First-principles data

With r2SCAN, we obtain for the Y-Mg-Pd compound YMg$_{9}$Pd$_{3}$ (C2/m) a formation enthalpy of -0.38 eV/atom.
With r2SCAN, we obtain for the Sr-Al compound SrAl$_{5}$ (P6/mmm) a formation enthalpy of -0.15 eV/atom.
With r2SCAN, we obtain for Ti2Pt2Cu2ZnAl (P-4m2) a formation enthalpy of -0.67 eV/atom.
Calculations on the Ti-Rh-Zn compound Ti$_{4}$Rh$_{2}$Zn$_{3}$ (C2/m) with r2SCAN yield a formation enthalpy of -0.43 eV/atom.